First-principles data

trigonal Rb3ClBr2 (P-3m1, #164) / PBEsol+SOC / bulk modulus B0 15 GPa
monoclinic Ru4CoNi5 (P2/m, #10) / HSEsol (remark: doubtful) / alloy formation enthalpy from the R-3m parent compounds Ru2Co3 and Ru2Ni3 -31.96 meV per atom
tetragonal Ba2SrAg (P4mm, #99) / r2SCAN / mean density of states in a window of roughly ±0.2 eV centred on EF 0.990 states/eV per atom / average band velocity magnitude at EF 3.193 10⁵ m/s / direction-averaged ωp 2.607 eV / bare in-plane plasma frequency ωp,ab 2.463 eV / ωp ∥ c 2.875 eV / ⟨ρλ⟩ (orientational average) 26.45 10⁻¹⁶ Ω m²
trigonal ZrPtSe3Te (P3m1, #156) / HSE06+D3(BJ) / bulk modulus B0 49 GPa
cubic CoNi7 (Fm-3m, #225) / HSE06 (remark: doubtful) / bulk modulus B0 128 GPa
BaCuSi (P-6m2) / r²SCAN+D3(BJ) / formation enthalpy -0.30 eV per atom
hexagonal ordered RbGaSi0.5Ge0.5 (P-6m2, #187), +2% biaxial strain parallel to (0001) / PBEsol / lowest optical phonon frequency at Γ (imaginary shown as negative) 42.37 1/cm
orthorhombic Pt2CuAl (Pmmm, #47) / PET-MAD-S 1.6 (machine-learned potential) / volume per atom 13.8 Å³ per atom